amorphous oxide with a metal composition of In:Ga:Zn = 3:1:1, O atom (bonded to 3 In; 3.13 Å from the defect) at an O vacancy holding one H (charge +1; as H on metal; the missing O was bonded to 3 In and 1 Ga; nearest metals Ga at 1.7 Å, In at 2.3 Å, In at 2.6 Å, In at 2.7 Å and In at 3.3 Å)
functional: r2SCAN
remark: not checked against measurements; a learned potential made the glass; without the cell's charged background, about 0.2 eV higher per unit of positive charge; with the core hole its sign may differ
initial-state oxygen 1s core-electron binding energy minus its mean value in the film without defects: -0.48 eV
initial-state ΔBE(O 1s) vs. the same atom without the defect: -0.04 eV

glassy In2O3, O atom (bonded to 3 In; to 4 In without the defect; 2.97 Å from the defect) at an O vacancy holding one H (charge +1; as H on metal; the missing O was bonded to 3 In; nearest metals In at 1.6 Å, In at 2.2 Å, In at 2.4 Å, In at 3.1 Å and In at 3.8 Å)
functional: r2SCAN
remark: not checked against measurements; a learned potential made the glass; includes a lasting rearrangement of the glass; without the cell's charged background, about 0.2 eV higher per unit of positive charge; with the core hole its sign may differ
initial-state oxygen 1s core-electron binding energy minus its mean value in the film without defects: -0.50 eV
initial-state ΔBE(O 1s) vs. the same atom without the defect: -0.42 eV

glassy InGaZnO4, O atom (of a hydroxyl; neighbours Ga at 1.84 Å (which has 5 O), Zn at 2.00 Å (5 O); H at 0.995 Å; 1.0 Å from the defect) at interstitial H (charge -1; as a hydroxyl; nearest metals Zn at 2.3 Å, Ga at 2.5 Å, Zn at 2.8 Å, Ga at 2.9 Å and Ga at 3.2 Å)
functional: r2SCAN
remark: not checked against measurements; a learned potential made the glass; it may ionize in a larger cell; metals trap two of the electrons, and in HSE06 such forms are almost never as stable as charge +1; includes a lasting rearrangement of the glass; without the cell's charged background, about 0.2 eV higher per unit of positive charge; with the core hole its sign may differ
initial-state oxygen 1s core-electron binding energy minus its mean value in the film without defects: 0.49 eV
initial-state ΔBE(O 1s) vs. the same atom without the defect: -0.26 eV

amorphous Ga-Zn oxide (Ga:Zn = 1:5), O atom (bonded to 1 Ga and 3 Zn; 3.02 Å from the defect) at interstitial H (charge -1; as H on metal; nearest metals Zn at 1.6 Å, Zn at 1.7 Å, Zn at 3.2 Å, Zn at 3.2 Å and Zn at 3.2 Å)
functional: r2SCAN
remark: not checked against measurements; a learned potential made the glass; usually not the lowest form at this charge; without the cell's charged background, about 0.2 eV higher per unit of positive charge; with the core hole its sign may differ
initial-state oxygen 1s core-electron binding energy minus its mean value in the film without defects: 0.37 eV
initial-state ΔBE(O 1s) vs. the same atom without the defect: -0.08 eV